Simulation summary

BaCdAsF (space group P4/nmm, #129) by r²SCAN → calculated band gap 1.31 eV